SnSi2Ge2 (Cm) by SCAN (remark: doubtful: it includes the strain energy of another functional's geometry) -> energy of mixing from SnSi4 and SnGe4 in the C2/m structure 21.48 meV/atom